Calculations on V₃S₄ in C2/m (FM) with DFT-PBE yield a near-Fermi-level density of states (DOS, window half-width ≈ 0.4 eV) of 0.550 states/eV per atom, a spin polarization around the Fermi energy of 19.05 % and a largest local spin magnetic moment μ_spin of 1.629 Bohr magnetons.
Calculations on Au₂GeS₃ in Fdd2 with PET-OMat-S (machine-learned potential) yield a ΔEf of -0.10 eV/atom.
With DFT-PBE, we obtain for TiSiO₄ in Pnc2 (-3% biaxial strain parallel to (001)) a cell length a of 4.614 Å, a b-axis lattice constant of 4.271 Å, a unit-cell parameter c of 5.370 Å, a ρ of 4.391 g cm⁻³, a mean NN distance of 1.761 Å and a d_min(Si–first shell) of 1.705 Å.
With DFT (LDA), we obtain for Zn5Se2Te3 in I-4m2 (+1.5% uniaxial strain along [001]) an E(ε) − E(0) of 0.747 meV/atom and a σ_uniaxial (tensile > 0) of 0.634 GPa.